Task: estimate the DFT (r2SCAN) result for orthorhombic Ga2Al2GeSb2Te (P222, #16).
Answer: K_0 54 GPa

Q: What does DFT (r2SCAN) give for hexagonal WOsC (P63mc, #186)?
A: The V/N is 11.8 Å³ per atom.

Task: estimate the DFT (r2SCAN) result for V2Mo2O11 (P21/c).
Answer: magnetization M 0.00 μB per atom

Q: What does DFT (r2SCAN) give for orthorhombic HfW2B3 (Pnma, #62)?
A: The crystal density is 14.57 g/cc, the energy above the lowest-energy combination of other phases is 101 meV/atom, the cohesive energy per atom is 7.38 eV/atom and the DOS(E_F) is 0.33 per eV per atom.